DFT results

DFT (r2SCAN) run on PaAl8 in I4/mmm, tetragonal finished: formation energy per atom = 0.0 eV atom⁻¹
r2SCAN+U run on BaNiF5 in P4/mmm, tetragonal finished: formation energy per atom = -2.9 eV atom⁻¹